Simulation summary

We ran DFT-PBEsol on AlB2-type titanium diboride (P6/mmm, #191) (-1.2% uniaxial strain along [1-100]) and found that its frequency of the lowest Γ-point optical mode (negative values denote imaginary frequencies) is 523.0 cm-1, its λ is 0.109 and its electron mean free path λ (300 K) is 41.96 nm.
We ran DFT-PBE on YCu (Pm3̄m, #221) and found that its density of electronic states g(E) within roughly 0.2 eV on either side of the Fermi level is 0.602 states/eV per atom and its average band velocity magnitude at EF is 5.696 10⁵ m/s.
When TaNbMo2 (Fm-3m) (on the lattice of TaWMo2) is calculated with DFT-r2SCAN, the bulk modulus is 262 GPa.
When TlSe-type thallium indium telluride (I4/mcm, #140) (on the lattice of TlInSe2) is calculated with DFT-r2SCAN, the calculated band gap is 0.23 eV. In the lab, unstrained TlInTe2 (I4/mcm) shows a band gap of 0.86 eV (indirect).
We ran PET-OMat-S+D3(BJ) (machine-learned potential) on Al₂GaNP₂ (P3m1, #156) and found that its bulk modulus is 101 GPa.
We ran DFT (LDA) on Cs₃BrCl₂ (P3̄m1, #164) and found that its enthalpy of formation is -2.14 eV/atom.
We ran DFT-PBEsol on TiMgS₃ (R3̄, #148) and found that its bulk modulus is 79 GPa.
We ran DFT-PBEsol on TiSiC₂ (P3m1, #156) (-1% uniaxial strain along [0001]) (remark: doubtful) and found that its CBM effective mass is 0.25 m₀.
When RuWSi (F4̄3m, #216) is calculated with DFT-PBEsol, the density ρ is 10.80 g cm⁻³, the average nearest-neighbour interatomic distance is 2.500 Å, the length of lattice vector a is 5.774 Å and the mean W-site bond distance (CN = 4) is 2.500 Å.
We ran DFT-PBEsol on Al₂AsSb (P4̄m2, #115) (at 2 GPa) and found that its average volume per atom is 25.2 Å3/atom.
When Heusler InPt₂Sc is calculated with MS2, the average volume per atom is 17.3 Å3/atom.
We ran AM05 on fcc platinum and found that its elastic-constant Debye temperature TD is 244.1 K. Experiment gives Pt (Fm-3m) a Debye temperature of 240 K (low-temperature value).